(001) fcc In surface, 11.7 Å film by PBEsol => surface energy γ 0.4 J m-2 [measured: In (phase not stated): mean surface energy = 0.674 J/m² (high temperature, printed temperature unit doubtful)]
(100) D0a AlCu3 surface, 8.3 Å film by LDA (remark: doubtful: it includes the strain energy of another functional's geometry) => surface energy γ 1.7 J m-2
(010) Ga3PAs2 surface (#44), 6.0 Å film by PET-OMAD-S (machine-learned potential) => surface energy γ 0.7 J m-2
theta-Al2O3 (C2/m), (100) surface, 17.4 Å film by MACE-MPA-0 (machine-learned potential) => surface energy γ 0.6 J m-2 [measured: Al2O3 (phase not stated): mean surface energy = 0.905 J/m² (face)]